DFT results

We ran r²SCAN+rVV10 on Cu2ZnGeTe3S (Cm) and found that its centroid of the Cu-projected phonon DOS is 129 cm^-1, its centroid of the Zn-projected phonon DOS is 135 cm^-1, its centroid of the Ge-projected phonon DOS is 179 cm^-1, its centroid of the Te-projected phonon DOS is 119 cm^-1 and its centroid of the S-projected phonon DOS is 261 cm^-1.
We ran r2SCAN on Ni3Ti-type HfPt3 and found that its centroid of the Hf-projected phonon DOS is 123 cm^-1 and its centroid of the Pt-projected phonon DOS is 121 cm^-1.
We ran r2SCAN on La2OS2 (P21/c) and found that its centroid of the La-projected phonon DOS is 122 cm^-1, its centroid of the O-projected phonon DOS is 339 cm^-1 and its centroid of the S-projected phonon DOS is 207 cm^-1.
We ran r²SCAN+rVV10 on AgAlTe4Zn2 (I-42m, no. 121) and found that its centroid of the Ag-projected phonon DOS is 85 cm^-1, its centroid of the Zn-projected phonon DOS is 134 cm^-1, its centroid of the Al-projected phonon DOS is 286 cm^-1 and its centroid of the Te-projected phonon DOS is 114 cm^-1.
When GeSe2Sr (C2/c, no. 15) is calculated with r²SCAN+rVV10, the centroid of the Sr-projected phonon DOS is 115 cm^-1, the centroid of the Ge-projected phonon DOS is 114 cm^-1 and the centroid of the Se-projected phonon DOS is 121 cm^-1.
We ran r²SCAN+rVV10 on Ba2TiSe4 (P21/m) and found that its centroid of the Ba-projected phonon DOS is 79 cm^-1, its centroid of the Ti-projected phonon DOS is 293 cm^-1 and its centroid of the Se-projected phonon DOS is 123 cm^-1.
We ran r2SCAN on CLaO (C2/m, no. 12) and found that its centroid of the La-projected phonon DOS is 139 cm^-1, its centroid of the C-projected phonon DOS is 526 cm^-1 and its centroid of the O-projected phonon DOS is 350 cm^-1.
We ran r2SCAN on Li8NbO6 (P-1, no. 2) and found that its centroid of the Li-projected phonon DOS is 444 cm^-1, its centroid of the Nb-projected phonon DOS is 230 cm^-1 and its centroid of the O-projected phonon DOS is 397 cm^-1.